When Ta2Ni3Se8 (space group #55) is calculated with an independent-particle absorption spectrum (r2SCAN, shifted to HSE06's gap), the independent-particle electronic dielectric constant is 13.71, the independent-particle birefringence Δn in the long-wavelength limit is 0.154, the independent-particle refractive index in the long-wavelength limit is 3.70, the spread in the absorption edge across light polarizations is 0.06 eV and the calculated absorption onset relative to the band gap is 0.35 eV.
When Sr2(O2)F2 (space group #12) is calculated with an independent-particle absorption spectrum (r2SCAN, shifted to HSE06's gap), the independent-particle electronic dielectric constant is 2.58, the Abbe coefficient is 66.4, the spread in the absorption edge across light polarizations is 0.22 eV and the calculated absorption onset relative to the band gap is 0.17 eV.
We ran r2SCAN+rVV10 with independent particles and r2SCAN+rVV10's gap on Tl2BaS2 (space group #166) and found that its independent-particle electronic dielectric constant is 7.51 and its spread in the absorption edge across light polarizations is 0.40 eV.
Experiment gives ThO2 (Fm-3m) an electronic permittivity of 4.3 (square of refractive index above lattice frequencies) and a refractive index of 2.2 (thorianite, fluorite type, at 589 nm, natural mineral, index varies). When ThO2 (space group Fm-3m) is calculated with an independent-particle absorption spectrum (r2SCAN, shifted to HSE06's gap), the independent-particle electronic dielectric constant is 4.17, the independent-particle birefringence Δn in the long-wavelength limit is 0.000, the independent-particle refractive index in the long-wavelength limit is 2.04, the refractive-index anisotropy Δn at 589 nm (when below the direct energy gap) is 0.000, the refractive index n at 589 nm (below the direct band gap) is 2.07 and the spread in the absorption edge across light polarizations is 0.00 eV.
When AsTeI (space group C2/m) is calculated with r2SCAN+rVV10 with independent particles and HSE06's gap, the independent-particle electronic dielectric constant is 13.47, the spread in the absorption edge across light polarizations is 0.14 eV and the α(589 nm) is 27.53 per μm.
When CsAsF6 (space group #148) (gap: HSE06, wavelength: 150, thickness: 500) is calculated with r2SCAN with independent particles and HSE06's gap, the independent-particle electronic dielectric constant is 2.03.
We ran an independent-particle absorption spectrum (r2SCAN+D4, shifted to HSE06's gap) on WOCl4 (space group #79) and found that its independent-particle electronic dielectric constant is 4.72, its independent-particle birefringence Δn in the long-wavelength limit is 0.275, its independent-particle refractive index in the long-wavelength limit is 2.17, its Abbe coefficient is 6.7 and its calculated absorption onset relative to the band gap is 0.13 eV.
As measured, SrCl2 (fluorite, Fm-3m) has an electronic permittivity of 2.72. We ran r2SCAN+rVV10 with independent particles and HSE06's gap on cotunnite-type SrCl2 (space group Pnma) (gap: HSE06, wavelength: 589, thickness: 500) and found that its independent-particle electronic dielectric constant is 3.12.